formula, symmetry, case, method, substitution energy [eV]
Rb2ClI, P4/mmm, "Se substituting for Cl, 1 in 8", PBEsol, 3.02